Calculated properties

crystal, theory, remark, log₁₀ of the upper-bound high-pressure-limit rate coefficient in s⁻¹ at 200 °C, log₁₀ of the upper-bound high-pressure-limit rate coefficient in s⁻¹ at 300 °C, log₁₀ of the upper-bound high-pressure-limit rate coefficient in s⁻¹ at 400 °C
the gas-phase reaction Hf(OSiMe3)4 → Hf(OSiMe3)3 + OSiMe3, a collision-limit estimate on PBE0-D3(BJ), not checked against measurements, -41.4, -30.5, -22.8
gas-phase reaction BaH2 → BaH + H, a collision-limit estimate on ωB97M-V//PBE0-D3(BJ), not checked against measurements, -12.3, -7.5, -4.1
gas-phase reaction AlMe2I → AlMe2 + I, a collision-limit estimate on PBE0-D3(BJ), not checked against measurements, -23.0, -16.2, -11.4
gas-phase reaction Ga(NEt2) → Ga + NEt2, a collision-limit estimate on ωB97M-V//PBE0-D3(BJ), not checked against measurements, -15.8, -10.1, -6.1